PBEsol gives Li2FeP2Te6 [P312] a heat of formation of -0.21 eV atom⁻¹. PBE predicts that NaWOH3 [P-1] has a heat of formation of -0.40 eV atom⁻¹. rSCAN predicts that WReTe4 [P-6m2] (remark: doubtful: it includes the strain energy of another functional's geometry) has a heat of formation of 0.04 eV atom⁻¹. PBE predicts that Pt2NiAg2Cu7 [Pmmm] has a heat of formation of 0.01 eV atom⁻¹. LDA predicts that IrCo2NiPt4 [P4/mmm] (remark: doubtful: it includes the strain energy of another functional's geometry) has a heat of formation of 0.14 eV atom⁻¹. PBEsol predicts that ZrAs2 [Pnma] has a heat of formation of -0.92 eV atom⁻¹. r2SCAN+D3(BJ) gives Ga3InAs4 [Cm] (remark: doubtful: it includes the strain energy of another functional's geometry) a heat of formation of -0.38 eV atom⁻¹. MS2 predicts that Pt6Si2Ge [P-6] (remark: doubtful: it includes the strain energy of another functional's geometry) has a heat of formation of -0.51 eV atom⁻¹. PBEsol predicts that Cu3PBi [Pmm2] has a heat of formation of 0.13 eV atom⁻¹. PET-OMAD-S (machine-learned potential) gives In2GaAs2Sb [P3m1] a heat of formation of -0.13 eV atom⁻¹. LDA gives ScGa2BAs4 [Pm] (remark: doubtful: it includes the strain energy of another functional's geometry) a heat of formation of -0.15 eV atom⁻¹. LDA predicts that AgInO2 [Pmma] has a heat of formation of -0.97 eV atom⁻¹. rev-vdW-DF2 gives geikielite (MgTiO3) (remark: doubtful: it includes the strain energy of another functional's geometry) a heat of formation of -3.19 eV atom⁻¹. When MgTiO3 (R-3) is measured, the formation enthalpy is -1572.8 kJ/mol (geikelite, 298.15 K). r2SCAN gives TiMo2SnTe8 [C2/m] a heat of formation of -0.27 eV atom⁻¹. PBE predicts that HfGeSiO6 [P2] has a heat of formation of -2.57 eV atom⁻¹. PET-OMAD-S (machine-learned potential) gives KYAg8 [C2/m] a heat of formation of 0.05 eV atom⁻¹.